We ran r2SCAN on the Hf-Ti-W compound Hf3TiW8 [R3m] and found that its electronic density of states near the Fermi level (within about 0.4 eV) is 0.424 states/eV per atom. When Hf4CN2 [I4/mmm] is calculated with PBEsol, the electronic density of states near the Fermi level (within about 0.4 eV) is 0.421 states/eV per atom and the energy relative to the I-4m2 ordering is -20.24 meV per atom. We ran PBE on Cr3GeO8 [Pmmm] and found that its electronic density of states near the Fermi level (within about 0.4 eV) is 0.307 states/eV per atom, its spin polarisation near the Fermi level is 99.68 % and its highest spin magnetic moment among all atomic sites is 1.782 Bohr magnetons. We ran r2SCAN on Co3Ni2Si10 (cobalt nickel silicide) [C2/m] (+2% uniaxial strain parallel to [001]) and found that its electronic density of states near the Fermi level (within about 0.4 eV) is 0.202 states/eV per atom, its strain-induced change in total energy is 4.629 meV per atom and its uniaxial stress (tension positive) is 5.742 GPa. When SnFeGe (tin iron germanide) [Ima2] (opposite spins on successive (100) layers) is calculated with r2SCAN (remark: doubtful), the electronic density of states near the Fermi level (within about 0.4 eV) is 0.799 states/eV per atom. When TaTi2ReS8 [P2/m] is calculated with LDA, the electronic density of states near the Fermi level (within about 0.4 eV) is 0.505 states/eV per atom. When Pt5SSe5Te4 [P3m1] ((0001) in-plane biaxial strain of -3%, no out-of-plane cell relaxation) is calculated with LDA, the electronic density of states near the Fermi level (within about 0.4 eV) is 0.336 states/eV per atom. When HfZrVN3 (hafnium zirconium vanadium nitride) [P-3m1] (ordered P-3m1 structure with 0% unlike-atom pairs) is calculated with PBE, the electronic density of states near the Fermi level (within about 0.4 eV) is 0.541 states/eV per atom. When TaNbIn2Se4 (tantalum niobium indium selenide) [P-6m2] (under an applied pressure of 3 GPa) is calculated with PBE, the electronic density of states near the Fermi level (within about 0.4 eV) is 0.346 states/eV per atom. We ran PBE on Co5Pd3Pb2Ge2 (cobalt palladium lead germanide) [Pmm2] (under an applied pressure of 4.5 GPa) and found that its electronic density of states near the Fermi level (within about 0.4 eV) is 0.966 states/eV per atom, its spin polarisation near the Fermi level is -25.17 % and its highest spin magnetic moment among all atomic sites is 1.166 Bohr magnetons. We ran PBE on Zr3Ta2Si3 (zirconium tantalum silicide) [P63/mcm] and found that its electronic density of states near the Fermi level (within about 0.4 eV) is 0.560 states/eV per atom. When VMo2NbO8 (vanadium molybdenum niobium oxide) [Pmmm] (under an applied pressure of 6 GPa) is calculated with r2SCAN (remark: doubtful), the electronic density of states near the Fermi level (within about 0.4 eV) is 0.566 states/eV per atom. When GeBi3GaTe7 [P3m1] is calculated with rVV10, the electronic density of states near the Fermi level (within about 0.4 eV) is 0.310 states/eV per atom. When orthorhombic La-123 (ε_biax = -0.8% in the (001) plane) is calculated with PBEsol (remark: doubtful), the electronic density of states near the Fermi level (within about 0.4 eV) is 0.341 states/eV per atom. We ran PBE on Ta2WTiO8 [Pm] and found that its electronic density of states near the Fermi level (within about 0.4 eV) is 0.479 states/eV per atom. We ran PBEsol on LiMg6MnO8 (lithium magnesium manganese oxide) [P4/mmm] (ε_biax = -2% in the (100) plane) and found that its electronic density of states near the Fermi level (within about 0.4 eV) is 0.048 states/eV per atom, its highest spin magnetic moment among all atomic sites is 3.112 Bohr magnetons, its strain-induced change in total energy is 7.702 meV per atom and its average in-plane stress (tensile positive) is -6.925 GPa.